Relaxed structures from a DFT study of interstitial C near the interface of SiO2 on the polar faces of 4H-SiC (model 3)

They can include metastable forms and reference structures, such as a clean host or a free molecule. Learned potentials proposed many of the starting structures, and made any amorphous part.

A periodic cell (C92H8O62Si119), relaxed in r2SCAN:
281
Lattice="11.0972 0 0 -0.4268 11.089 0 -0.2774 0.1456 26.3739" pbc="T T T"
C 4.112 4.494 0.591
C 3.265 7.483 0.581
C 0.03 0.047 0.734
C 8.027 0.781 0.656
C 5.022 1.52 0.686
C 1.951 2.179 0.738
C 10.122 3.008 0.714
C 7.124 3.756 0.664
C 1.146 5.218 0.733
C 6.304 6.703 0.749
C 5.502 9.639 0.666
C 9.289 5.964 0.777
C 0.326 8.169 0.78
C 8.502 8.97 0.809
C 2.408 10.406 0.83
Si 3.708 2.748 1.22
Si 9.765 1.258 1.26
Si 6.732 2.02 1.296
Si 0.718 3.494 1.322
Si 8.84 4.238 1.305
Si 5.841 4.975 1.291
Si 2.857 5.736 1.255
Si 8.021 7.197 1.336
Si 5.005 7.936 1.29
Si 4.182 10.879 1.27
Si -0.113 6.452 1.355
Si 2.021 8.655 1.366
Si 10.221 9.44 1.394
Si 7.169 10.178 1.354
Si 1.617 0.539 1.607
C 9.726 1.272 3.188
C 6.724 2.016 3.187
C 3.718 2.757 3.152
C 0.742 3.494 3.217
C 8.85 4.232 3.202
C 5.854 4.975 3.183
C 2.88 5.727 3.167
C -0.103 6.455 3.24
C 8.011 7.211 3.222
C 5.005 7.937 3.188
C 7.162 10.158 3.229
C 4.165 10.883 3.188
C 2.035 8.662 3.252
C 10.172 9.421 3.272
C 1.61 0.539 3.398
Si 6.298 0.293 3.838
Si 8.436 2.505 3.825
Si 5.434 3.251 3.808
Si 2.455 3.997 3.816
Si 10.561 4.732 3.849
Si 7.572 5.47 3.828
Si 4.58 6.211 3.821
Si 6.72 8.428 3.839
Si 3.34 1.044 3.874
Si 0.307 1.789 3.895
Si 1.606 6.94 3.861
Si 9.722 7.692 3.87
Si 3.739 9.164 3.852
Si 0.763 9.882 3.935
Si 8.876 10.649 3.863
C 6.302 0.291 5.734
C 8.438 2.509 5.727
C 5.443 3.252 5.711
C 2.462 3.997 5.723
C 10.571 4.736 5.746
C 7.578 5.472 5.726
C 4.587 6.213 5.72
C 6.721 8.425 5.736
C 3.739 9.169 5.749
C 3.329 1.041 5.762
C 0.32 1.784 5.777
C 1.61 6.947 5.756
C 9.719 7.692 5.763
C 0.76 9.897 5.81
C 8.869 10.645 5.757
Si 6.726 2.019 6.344
Si 5.867 4.981 6.343
Si 1.611 0.55 6.398
Si 9.713 1.282 6.379
Si 3.743 2.771 6.361
Si 0.757 3.511 6.377
Si 8.864 4.24 6.352
Si 2.888 5.718 6.367
Si -0.096 6.462 6.383
Si 8.008 7.198 6.364
Si 5.015 7.933 6.365
Si 2.041 8.666 6.403
Si 10.143 9.412 6.408
Si 7.157 10.146 6.367
Si 4.173 10.89 6.377
C 6.727 2.017 8.229
C 3.739 2.771 8.243
C 8.874 4.246 8.236
C 5.867 4.984 8.231
C 1.608 0.551 8.292
C 9.72 1.278 8.257
C 0.764 3.511 8.268
C 2.886 5.723 8.259
C -0.089 6.474 8.275
C 8.016 7.202 8.25
C 5.014 7.931 8.256
C 2.037 8.673 8.294
C 10.147 9.419 8.301
C 7.161 10.139 8.258
C 4.167 10.889 8.26
Si 7.159 3.752 8.836
Si 10.992 0.056 8.932
Si 8.014 0.78 8.867
Si 5.011 1.535 8.865
Si 2.045 2.28 8.911
Si 10.15 3.001 8.875
Si 4.158 4.49 8.882
Si 1.184 5.238 8.907
Si 9.3 5.978 8.88
Si 6.311 6.711 8.869
Si 3.31 7.438 8.918
Si 0.331 8.196 8.944
Si 8.446 8.915 8.925
Si 5.451 9.655 8.884
Si 2.461 10.4 8.913
C 8.012 0.77 10.745
C 5.005 1.535 10.747
C 7.164 3.757 10.703
C 6.321 6.716 10.749
C -0.109 0.066 10.848
C 2.053 2.286 10.817
C 10.153 2.993 10.756
C 4.152 4.494 10.775
C 1.18 5.243 10.806
C 9.318 5.985 10.767
C 3.304 7.436 10.829
C 8.46 8.908 10.845
C 5.452 9.649 10.771
C 2.46 10.406 10.808
C 0.338 8.213 10.867
Si 6.729 2.023 11.288
Si 8.883 4.248 11.314
Si 5.877 4.99 11.316
Si 1.613 0.56 11.44
Si 9.676 1.295 11.441
Si 0.75 3.513 11.404
Si 8.025 7.162 11.446
Si 5.028 7.92 11.396
Si 7.16 10.14 11.405
Si 4.18 10.892 11.383
Si 3.772 2.781 11.451
Si 2.876 5.708 11.469
Si -0.085 6.48 11.458
Si 2.053 8.698 11.491
Si 10.153 9.442 11.531
C 6.728 2.005 13.1
C 8.914 4.261 13.138
C 5.859 5 13.138
C 1.619 0.594 13.325
C 0.733 3.519 13.28
C 5.031 7.888 13.273
C 7.146 10.118 13.289
C 4.2 10.89 13.261
C 9.629 1.311 13.38
C 3.811 2.79 13.413
C 2.867 5.689 13.427
C -0.064 6.491 13.373
C 8.028 7.121 13.379
C 2.084 8.723 13.428
C 10.161 9.471 13.514
Si 6.325 0.344 13.784
Si 3.379 1.039 13.891
Si 0.263 1.806 13.86
Si 8.293 2.664 13.873
Si 5.657 3.308 13.892
Si 10.54 4.753 13.865
Si 7.545 5.275 13.892
Si 4.626 6.148 13.88
Si 6.738 8.358 13.871
Si 2.421 3.922 14.011
Si 1.639 6.998 14.032
Si 9.72 7.684 14.028
Si 3.855 9.172 13.952
Si 8.778 10.679 14.039
Si 0.829 10 14.083
C 7.169 3.74 15.12
O 6.423 0.581 15.402
O 3.477 0.885 15.512
O 0.168 1.892 15.48
O 10.312 4.765 15.497
O 4.783 5.94 15.504
H 9.706 7.624 15.511
O 6.67 8.245 15.5
O 2.161 3.632 15.646
O 4.204 9.177 15.585
O 1.685 7.187 15.677
O 1.096 10.247 15.728
O 8.432 10.735 15.678
H 7.178 3.742 16.205
Si 1.149 2.652 16.515
Si 5.504 8.764 16.507
Si 7.069 11.148 16.492
Si 2.501 0.176 16.581
Si 10.534 4.819 17.088
Si 4.581 6.072 17.097
Si 1.73 6.791 17.248
O 1.804 1.438 17.343
O 6.266 9.967 17.292
O 7.816 1.256 17.523
O 0.246 3.497 17.541
O 3.03 5.869 17.487
O 5.082 7.567 17.512
O 0.344 6.06 17.563
O 2.905 10.58 17.777
O 5.397 4.929 17.878
O 9.159 5.026 17.899
O 1.825 7.925 18.407
Si 7.511 1.734 19.023
O 6.893 3.228 19.128
Si 5.538 4.12 19.266
Si 9.184 5.76 19.37
O 10.565 8.162 19.372
Si 2.766 10.589 19.387
O 4.32 3.102 19.533
O 6.489 0.682 19.737
O 7.629 5.972 19.736
Si 1.041 8.441 19.729
O 8.911 1.714 19.848
O 1.312 10.009 19.815
O 3.925 9.559 19.865
O 3.186 0.918 20.128
C 9.803 7.373 20.072
O 10.112 4.784 20.316
O 5.461 5.137 20.544
O 5.888 7.812 20.573
Si 3.864 2.208 20.802
Si 6.512 6.342 20.828
O 1.362 7.734 21.146
Si 4.788 8.898 21.059
Si 6.246 0.59 21.351
Si 9.013 1.627 21.455
O 5.076 1.64 21.722
O 2.934 3.071 21.783
O 5.512 10.153 21.794
Si 10.268 4.351 21.868
O 10.117 0.568 21.965
O 3.796 8.111 22.049
O 7.596 1.111 22.053
O 9.348 3.052 22.102
O 2.67 5.723 22.083
O 7.095 6.237 22.329
Si 2.424 7.305 22.305
O 0.661 4.067 22.389
Si 2.247 4.258 22.624
O 9.66 5.506 22.793
O 8.725 9.609 23.257
Si 8.255 5.945 23.406
Si 9.499 11.017 23.434
O 1.984 7.627 23.864
O -0.127 11.002 24.103
O 2.67 4.211 24.204
O 8.63 7.246 24.262
Si 8.04 8.71 24.408
O 9.035 0.812 24.453
O 7.772 4.884 24.502
O 6.431 8.596 24.513
O 5.264 4.136 24.596
O 7.119 2.412 24.654
O 4.052 6.411 24.737
O 3.947 9.116 24.678
O 5.962 11.087 24.656
Si 3.151 7.74 25.047
Si 3.899 4.827 25.096
Si 7.595 0.979 25.173
Si 6.743 3.863 25.185
Si 5.378 9.665 25.184
Si 0.816 0.383 25.551
O 1.357 1.958 25.69
O 8.537 9.395 25.779
O 1.741 10.54 25.779
H 4.754 1.646 25.961
H 9.878 3.176 25.99
H 0.815 5.358 26.007
H 6.048 6.849 26.027
H 9.043 6.127 26.062
H 0.05 8.327 26.056

A periodic cell (C92H8O62Si119), relaxed in r2SCAN:
281
Lattice="11.0972 0 0 -0.4268 11.089 0 -0.2774 0.1456 26.3739" pbc="T T T"
C 4.116 4.494 0.637
C 0.045 0.059 0.736
C 8.043 0.805 0.659
C 5.032 1.529 0.701
C 10.138 3.022 0.717
C 7.126 3.774 0.663
C 1.168 5.229 0.749
C 3.305 7.479 0.656
C 5.53 9.659 0.696
C 1.965 2.188 0.751
C 9.305 5.975 0.769
C 6.323 6.719 0.77
C 0.351 8.177 0.786
C 8.527 8.988 0.806
C 2.423 10.412 0.831
Si 3.719 2.749 1.25
Si 9.782 1.273 1.264
Si 6.741 2.036 1.303
Si 0.734 3.504 1.331
Si 8.849 4.25 1.299
Si 5.852 4.99 1.309
Si 2.873 5.735 1.301
Si 8.042 7.211 1.337
Si 5.042 7.954 1.333
Si 4.197 10.889 1.283
Si -0.097 6.461 1.357
Si 2.04 8.663 1.384
Si 10.243 9.451 1.396
Si 7.196 10.198 1.364
Si 1.631 0.545 1.611
C 9.738 1.28 3.191
C 6.734 2.025 3.192
C 3.728 2.759 3.172
C 0.754 3.501 3.224
C 8.859 4.241 3.199
C 5.865 4.983 3.197
C 2.891 5.729 3.198
C -0.091 6.462 3.243
C 8.028 7.22 3.224
C 5.025 7.946 3.216
C 7.181 10.168 3.236
C 4.176 10.889 3.198
C 2.048 8.669 3.266
C 10.187 9.429 3.276
C 1.621 0.544 3.403
Si 6.311 0.3 3.843
Si 8.447 2.512 3.827
Si 5.444 3.256 3.819
Si 2.463 3.999 3.834
Si 7.585 5.478 3.831
Si 4.593 6.217 3.84
Si 3.35 1.046 3.886
Si 0.319 1.795 3.899
Si 10.57 4.738 3.851
Si 1.615 6.946 3.874
Si 9.735 7.699 3.874
Si 6.739 8.437 3.851
Si 3.752 9.171 3.866
Si 0.775 9.889 3.943
Si 8.891 10.656 3.868
C 6.309 0.293 5.737
C 8.444 2.511 5.727
C 5.449 3.254 5.718
C 2.468 3.997 5.734
C 10.578 4.738 5.747
C 7.585 5.475 5.729
C 4.595 6.215 5.732
C 6.732 8.428 5.742
C 3.335 1.042 5.771
C 0.327 1.786 5.78
C 1.617 6.95 5.764
C 9.727 7.695 5.765
C 3.747 9.172 5.758
C 0.767 9.9 5.815
C 8.878 10.648 5.76
Si 6.731 2.021 6.347
Si 5.874 4.982 6.348
Si 1.616 0.552 6.403
Si 9.72 1.284 6.38
Si 3.748 2.771 6.368
Si 0.762 3.511 6.382
Si 8.87 4.241 6.352
Si 2.893 5.719 6.375
Si -0.091 6.463 6.386
Si 8.016 7.199 6.366
Si 5.023 7.935 6.372
Si 2.047 8.668 6.409
Si 10.15 9.414 6.41
Si 7.165 10.148 6.369
Si 4.179 10.892 6.382
C 6.727 2.015 8.23
C 3.74 2.768 8.249
C 8.876 4.243 8.234
C 5.869 4.981 8.233
C 8.018 7.199 8.249
C 1.61 0.55 8.295
C 9.722 1.276 8.256
C 0.766 3.508 8.27
C 2.888 5.72 8.264
C -0.087 6.471 8.275
C 5.017 7.929 8.259
C 2.04 8.67 8.296
C 10.15 9.416 8.3
C 7.163 10.137 8.257
C 4.169 10.887 8.263
Si 7.16 3.749 8.835
Si 10.994 0.053 8.93
Si 8.014 0.778 8.862
Si 5.01 1.532 8.87
Si 2.046 2.278 8.916
Si 10.151 2.999 8.873
Si 4.16 4.484 8.885
Si 1.185 5.234 8.908
Si 9.301 5.974 8.877
Si 6.313 6.707 8.869
Si 3.312 7.434 8.92
Si 0.333 8.192 8.943
Si 8.449 8.911 8.92
Si 5.451 9.652 8.884
Si 2.462 10.398 8.913
C 8.005 0.765 10.734
C 7.16 3.751 10.7
C 6.319 6.709 10.748
C -0.111 0.06 10.842
C 4.997 1.528 10.753
C 2.048 2.281 10.823
C 10.149 2.987 10.752
C 4.15 4.483 10.777
C 1.176 5.234 10.804
C 9.314 5.976 10.759
C 3.301 7.427 10.828
C 8.459 8.9 10.835
C 5.446 9.643 10.768
C 2.456 10.4 10.804
C 0.337 8.205 10.862
Si 6.724 2.017 11.284
Si 8.879 4.24 11.309
Si 5.874 4.982 11.315
Si 1.61 0.552 11.439
Si 9.669 1.288 11.427
Si 0.743 3.508 11.407
Si -0.092 6.47 11.447
Si 8.024 7.153 11.437
Si 5.024 7.913 11.392
Si 7.158 10.133 11.387
Si 4.171 10.883 11.384
Si 3.764 2.774 11.464
Si 2.873 5.693 11.464
Si 2.051 8.692 11.486
Si 10.152 9.433 11.521
C 6.716 1.996 13.094
C 8.902 4.25 13.13
C 5.851 4.989 13.136
C 1.613 0.581 13.323
C 0.713 3.509 13.286
C 5.028 7.878 13.267
C 7.142 10.108 13.26
C 4.186 10.875 13.263
C 9.616 1.299 13.352
C 3.795 2.78 13.442
C 2.861 5.668 13.413
C -0.076 6.477 13.353
C 8.027 7.109 13.365
C 2.081 8.713 13.419
C 10.158 9.46 13.495
Si 6.316 0.327 13.757
Si 0.246 1.786 13.839
Si 6.74 8.352 13.845
Si 3.368 1.023 13.91
Si 8.284 2.651 13.861
Si 5.648 3.298 13.895
Si 10.517 4.749 13.87
Si 7.537 5.265 13.886
Si 4.618 6.14 13.871
Si 2.389 3.91 14.037
Si 1.631 6.977 13.985
Si 9.717 7.675 14.015
Si 3.853 9.155 13.961
Si 8.776 10.665 14.006
Si 0.821 9.987 14.079
C 7.165 3.728 15.114
O 6.401 0.536 15.371
O 3.456 0.86 15.532
O 0.113 1.84 15.453
O 10.242 4.797 15.501
O 4.771 5.951 15.494
H 9.712 7.623 15.497
O 6.706 8.263 15.471
O 1.68 7.125 15.613
O 4.217 9.136 15.598
O 8.437 10.714 15.64
O 2.057 3.632 15.677
O 1.074 10.232 15.725
H 7.17 3.723 16.199
Si 7.074 11.129 16.442
Si 1.032 2.624 16.52
Si 5.55 8.757 16.496
Si 2.462 0.164 16.599
Si 10.498 4.827 17.093
Si 4.642 6.089 17.093
Si 1.75 6.796 17.182
O 1.738 1.433 17.337
O 6.293 9.968 17.282
O 7.805 1.281 17.409
O 0.004 3.384 17.513
O 0.551 5.829 17.544
O 5.231 7.545 17.513
O 3.111 6.035 17.558
O 5.392 4.862 17.81
O 2.838 10.585 17.828
O 9.237 5.376 17.951
O 1.556 8.056 18.162
O 10.11 7.827 18.849
Si 7.535 1.709 18.921
O 6.971 3.223 19.045
Si 5.633 4.125 19.227
Si 9.434 6.382 19.236
Si 0.462 8.463 19.309
Si 2.477 10.58 19.413
O 0.925 10.037 19.545
O 6.46 0.728 19.653
O 8.959 1.56 19.679
O 4.38 3.192 19.659
O 7.968 6.705 19.792
O 2.994 0.961 20.105
O 3.586 9.598 20.1
O 10.333 5.548 20.334
O 5.851 5.258 20.359
O 5.755 7.936 20.426
Si 6.652 6.62 20.705
Si 3.79 2.191 20.8
C 0.523 7.987 21.127
Si 4.724 8.997 21.086
Si 6.278 0.681 21.274
Si 9.095 1.733 21.275
O 1.731 7.524 21.301
O 9.621 3.227 21.516
O 5.009 1.589 21.685
Si 10.355 4.651 21.693
O 5.588 10.232 21.708
O 2.855 3.021 21.827
O 7.618 1.366 21.901
O 10.115 0.696 21.968
O 3.097 5.651 22.22
O 0.745 4.458 22.292
O 7.098 6.52 22.262
O 3.992 8.161 22.261
Si 2.747 7.194 22.541
Si 2.314 4.292 22.653
O 9.49 5.397 22.808
O 8.739 9.674 23.235
Si 8.155 6.041 23.379
Si 9.51 11.087 23.409
O 2.102 7.518 24.009
O -0.118 11.066 24.088
O 8.676 7.295 24.237
O 2.603 4.226 24.27
O 9.039 0.845 24.446
Si 8.088 8.762 24.4
O 7.496 5.068 24.464
O 6.479 8.661 24.53
O 7.229 2.491 24.645
O 5.162 3.96 24.648
O 5.957 11.148 24.678
O 4.155 6.369 24.831
O 3.988 9.099 24.772
Si 3.875 4.784 25.149
Si 7.612 1.029 25.178
Si 6.689 3.888 25.185
Si 3.251 7.704 25.18
Si 5.416 9.703 25.218
Si 0.829 0.4 25.549
O 1.378 1.971 25.703
O 8.59 9.424 25.782
O 1.749 10.55 25.78
H 4.75 1.66 25.977
H 9.899 3.186 25.992
H 0.854 5.372 26.023
H 9.059 6.147 26.052
H 6.064 6.866 26.05
H 0.08 8.337 26.062

A periodic cell (C92H8O62Si119, charge +1, net moment 1 μB), relaxed in r2SCAN:
281
Lattice="11.0972 0 0 -0.4268 11.089 0 -0.2774 0.1456 26.3739" pbc="T T T"
C 4.122 4.493 0.593
C 3.271 7.481 0.585
C 0.036 0.044 0.732
C 8.031 0.776 0.658
C 5.028 1.518 0.686
C 1.957 2.178 0.737
C 10.127 3.004 0.715
C 7.132 3.754 0.662
C 1.152 5.215 0.733
C 6.31 6.701 0.75
C 5.506 9.634 0.667
C 9.294 5.96 0.781
C 0.332 8.166 0.783
C 8.509 8.968 0.819
C 2.414 10.403 0.83
Si 3.714 2.744 1.224
Si 9.771 1.256 1.263
Si 6.736 2.016 1.299
Si 0.724 3.491 1.323
Si 8.848 4.234 1.31
Si 5.85 4.974 1.296
Si 2.861 5.733 1.259
Si 8.027 7.193 1.343
Si 5.012 7.933 1.297
Si 4.187 10.878 1.273
Si -0.107 6.45 1.359
Si 2.025 8.654 1.371
Si 10.229 9.439 1.401
Si 7.174 10.174 1.361
Si 1.623 0.538 1.608
C 9.729 1.27 3.188
C 6.728 2.015 3.187
C 3.723 2.756 3.152
C 0.746 3.493 3.217
C 8.854 4.23 3.204
C 5.859 4.974 3.184
C 2.884 5.725 3.168
C -0.098 6.454 3.242
C 8.015 7.209 3.224
C 5.01 7.935 3.19
C 7.165 10.156 3.231
C 4.17 10.882 3.188
C 2.039 8.661 3.254
C 10.177 9.421 3.276
C 1.614 0.538 3.398
Si 6.302 0.292 3.84
Si 8.44 2.503 3.827
Si 5.438 3.249 3.809
Si 2.458 3.995 3.817
Si 7.577 5.468 3.831
Si 4.584 6.209 3.823
Si 6.724 8.427 3.843
Si 3.344 1.043 3.875
Si 0.311 1.788 3.896
Si 10.565 4.731 3.851
Si 1.61 6.939 3.863
Si 9.726 7.691 3.873
Si 3.743 9.164 3.854
Si 0.767 9.882 3.938
Si 8.879 10.648 3.865
C 6.304 0.291 5.735
C 8.44 2.508 5.728
C 5.446 3.252 5.711
C 2.464 3.997 5.723
C 10.574 4.736 5.746
C 7.581 5.472 5.728
C 4.59 6.213 5.721
C 6.724 8.426 5.737
C 3.742 9.17 5.749
C 3.331 1.041 5.763
C 0.322 1.784 5.777
C 1.613 6.948 5.756
C 9.721 7.693 5.764
C 0.762 9.898 5.811
C 8.871 10.645 5.758
Si 6.728 2.019 6.344
Si 5.869 4.981 6.342
Si 1.612 0.55 6.397
Si 9.715 1.282 6.379
Si 3.745 2.771 6.359
Si 0.759 3.511 6.376
Si 8.866 4.24 6.352
Si 2.89 5.718 6.365
Si -0.094 6.462 6.381
Si 8.01 7.199 6.364
Si 5.017 7.933 6.365
Si 2.043 8.667 6.402
Si 10.144 9.413 6.407
Si 7.159 10.147 6.367
Si 4.174 10.891 6.377
C 6.729 2.018 8.23
C 3.74 2.772 8.243
C 8.874 4.247 8.237
C 5.868 4.986 8.23
C 1.608 0.553 8.293
C 9.72 1.279 8.259
C 0.765 3.512 8.267
C 2.887 5.725 8.258
C -0.089 6.476 8.274
C 8.016 7.205 8.251
C 5.015 7.934 8.256
C 2.038 8.675 8.294
C 10.147 9.421 8.302
C 7.162 10.141 8.259
C 4.168 10.89 8.261
Si 7.158 3.754 8.834
Si 10.992 0.058 8.931
Si 8.015 0.782 8.867
Si 5.012 1.536 8.863
Si 2.046 2.281 8.907
Si 10.15 3.003 8.872
Si 4.159 4.491 8.877
Si 1.183 5.24 8.9
Si 9.3 5.98 8.876
Si 6.311 6.713 8.866
Si 3.311 7.441 8.913
Si 0.331 8.199 8.939
Si 8.446 8.917 8.923
Si 5.452 9.657 8.883
Si 2.462 10.403 8.911
C 8.011 0.772 10.749
C 5.005 1.537 10.746
C 7.161 3.759 10.704
C 6.32 6.72 10.749
C 2.053 2.289 10.816
C 10.152 2.995 10.757
C 4.151 4.498 10.772
C 1.177 5.246 10.801
C 9.314 5.988 10.765
C 3.302 7.441 10.825
C 8.458 8.911 10.847
C 5.452 9.653 10.773
C 2.459 10.411 10.81
C -0.11 0.069 10.851
C 0.336 8.218 10.865
Si 6.728 2.025 11.288
Si 8.88 4.25 11.307
Si 5.875 4.994 11.312
Si 1.611 0.564 11.438
Si 9.675 1.298 11.442
Si 3.773 2.784 11.442
Si 0.75 3.516 11.395
Si -0.089 6.485 11.444
Si 8.022 7.166 11.441
Si 5.027 7.924 11.391
Si 7.159 10.143 11.407
Si 4.18 10.896 11.381
Si 2.873 5.712 11.453
Si 2.051 8.702 11.482
Si 10.151 9.446 11.527
C 6.726 2.008 13.103
C 8.908 4.264 13.134
C 5.855 5.007 13.139
C 1.616 0.6 13.329
C 0.733 3.524 13.276
C 5.027 7.894 13.272
C 7.143 10.122 13.297
C 4.198 10.895 13.264
C 9.628 1.315 13.39
C 3.811 2.795 13.406
C 2.861 5.696 13.411
C -0.07 6.496 13.362
C 8.024 7.125 13.38
C 2.079 8.728 13.427
C 10.158 9.476 13.517
Si 6.324 0.349 13.79
Si 10.536 4.758 13.834
Si 3.378 1.046 13.883
Si 0.261 1.814 13.862
Si 8.29 2.667 13.871
Si 5.654 3.313 13.887
Si 7.541 5.281 13.887
Si 4.617 6.156 13.865
Si 6.733 8.361 13.872
Si 3.849 9.177 13.946
Si 2.427 3.932 13.991
Si 1.631 7 14.002
Si 9.715 7.689 14.02
Si 8.775 10.682 14.045
Si 0.823 10.005 14.078
C 7.167 3.746 15.119
O 6.424 0.588 15.413
O 3.476 0.899 15.509
O 0.176 1.927 15.489
O 10.303 4.781 15.481
O 4.731 5.951 15.497
H 9.709 7.622 15.505
O 6.655 8.236 15.505
O 2.186 3.657 15.637
O 4.187 9.178 15.587
O 1.654 7.172 15.664
O 1.09 10.253 15.732
O 8.43 10.733 15.691
H 7.168 3.74 16.205
Si 1.187 2.674 16.501
Si 5.488 8.764 16.502
Si 7.065 11.142 16.5
Si 2.497 0.187 16.567
Si 10.532 4.809 17.048
Si 4.543 6.08 17.082
Si 1.707 6.806 17.222
O 1.815 1.456 17.345
O 6.252 9.961 17.298
O 0.317 3.562 17.537
O 2.987 5.88 17.51
O 5.048 7.569 17.514
O 7.816 1.23 17.563
O 0.251 6.141 17.554
O 5.366 4.929 17.848
O 2.893 10.586 17.774
O 9.155 4.936 17.906
O 1.767 7.939 18.393
Si 7.49 1.738 19.045
O 6.911 3.262 19.096
Si 5.549 4.141 19.238
Si 9.226 5.518 19.402
C 10.409 6.957 19.376
O 10.505 8.186 19.418
Si 2.749 10.626 19.375
O 4.324 3.172 19.599
O 6.426 0.737 19.768
Si 1.109 8.479 19.753
O 1.271 10.053 19.796
O 8.864 1.741 19.915
O 7.9 6.212 19.928
O 3.84 9.529 19.877
O 3.199 0.948 20.115
O 10.071 4.531 20.343
O 5.615 5.214 20.458
O 5.927 7.887 20.544
Si 3.836 2.241 20.83
Si 6.575 6.443 20.853
Si 4.76 8.901 21.052
O 1.351 7.786 21.174
Si 6.184 0.614 21.384
Si 8.962 1.595 21.52
O 5.033 1.681 21.77
O 2.841 3.07 21.774
O 5.416 10.178 21.797
O 10.085 0.532 21.968
Si 10.211 4.266 21.95
O 3.817 8.027 22.016
O 7.546 1.07 22.093
O 2.57 5.705 22.075
O 9.286 2.994 22.247
Si 2.419 7.291 22.331
O 7.022 6.328 22.395
O 0.592 4.053 22.513
O 9.562 5.566 22.628
Si 2.195 4.243 22.668
O 8.759 9.564 23.262
Si 8.216 5.955 23.417
Si 9.505 10.991 23.452
O 1.983 7.641 23.871
O -0.115 11.004 24.099
O 2.683 4.199 24.216
O 8.648 7.224 24.285
O 9.025 0.784 24.449
Si 8.053 8.694 24.43
O 7.807 4.834 24.466
O 6.446 8.587 24.515
O 5.284 4.157 24.588
O 7.11 2.394 24.652
O 4.037 6.406 24.722
O 3.961 9.102 24.664
O 5.961 11.073 24.653
Si 3.913 4.826 25.108
Si 3.155 7.741 25.064
Si 7.59 0.965 25.182
Si 6.753 3.848 25.189
Si 5.385 9.654 25.191
Si 0.826 0.38 25.556
O 1.366 1.955 25.687
O 8.549 9.391 25.788
O 1.749 10.534 25.776
H 4.757 1.642 25.961
H 9.882 3.172 25.99
H 0.821 5.357 26.008
H 6.052 6.847 26.028
H 9.052 6.121 26.066
H 0.056 8.328 26.059
